Computed values

GW (G₀W₀@PBE) predicts that Cs₂PdS₂ in Cmc2₁ (biaxially strained by -3.6% in the (100) plane) has a calculated bandgap energy of 2.2 eV. DFT (LDA) gives Mg₂FeO₄ in Cmmm (ferromagnetic alignment) a calculated bandgap energy of 0.0 eV. DD-RSH-CAM predicts that C₈H₁₂S₄ in P1̄ (P = 1 GPa) has a calculated bandgap energy of 4.1 eV. DFT-PBEsol gives PbHfN2O8 in P-3 (remark: doubtful) a hole effective mass (harmonic mean over directions) of 2.024 mₑ. MS1 gives W₂Ir₃Ru₃ in P3̄m1 an E_form of -0.3 eV/atom. DFT-r2SCAN gives SrCa₂Sn₄ in Immm a θD from the mean sound velocity of 192.6 K. DFT-r2SCAN gives MgCd4S3Se2 in C2/m a density ρ of 5.782 g/cm³, an average nearest-neighbor distance of 2.711 Å, an a-axis length of 12.91 Å, a b-axis lattice constant of 3.888 Å, a c-axis length of 9.544 Å and an angle β between the conventional lattice vectors a and c of 119.2 deg. DFT-PBEsol predicts that a 2D sheet of WMoS₃Se has a wavenumber of the lowest-lying optical phonon at the Brillouin zone centre (negative if imaginary) of 126.2 cm⁻¹.